With ωB97X-D3(BJ), we obtain for the reaction in which gaseous InF3 and Al(N(CH3)2)3 swap ligands to produce gaseous In(N(CH3)2)F2 and Al(N(CH3)2)2F a r_In–N (new bond in product 1) of 1.97 Å, a Mayer bond order of the first product's new indium–nitrogen bond of 1.12, a Hirshfeld charge q(In) in the first product of 0.83 e, a length of the newly formed Al–F bond in the second product of 1.66 Å, a Mayer bond order of the new Al-F bond in the second product of 1.05 and a Hirshfeld charge of the aluminum atom in the second product of 0.64 e.